## Mg3Ni2Mn3O8 (R-3m, no. 166), temperature: 300
r2SCAN+U results
relative weight of four-phonon processes in the scattering of heat-conducting phonons at 300 K (r2SCAN+U Boltzmann transport): 5.7 %
phonon mean free path at 50% cumulative lattice thermal conductivity at 300 K (BTE, r2SCAN+U): 56.3 nm

## YNb2N4 (Cmcm)
DFT (r2SCAN) results
ρ: 6.70 g/cm3
energy relative to the most stable decomposition products: -86 meV/atom
E_coh per atom: 6.62 eV atom⁻¹
total density of states (TDOS) at EF: 0.17 per eV per atom

## CaGa2P2 (P2/m)
hybrid DFT (HSE06) results
theoretical Eg^dir: 1.40 eV

## SiO2 (Pna21, no. 33)
DFT (r2SCAN) results
εs: 4
lab value: SiO2 (amorphous, fused quartz): static permittivity 3.9 (at 1 MHz)